the gas-phase dissociative ionization e⁻ + C2H5F → CH2F + CH3⁺ + 2 e⁻, parent molecule: fluoroethane by r²SCAN-D4//ωB97X-D3(BJ) → thermochemical threshold Eth(0 K) 13.73 eV
gas-phase ion-pair formation e⁻ + 4-ClC6H4NH2 → C6H5ClN⁺ (SMILES [NH]c1ccc(Cl)cc1) + H⁻ + e⁻, parent molecule: 4-chloroaniline by r²SCAN-D4//ωB97X-D3(BJ) (remark: not checked against measurements) → thermochemical threshold Eth(0 K) 10.96 eV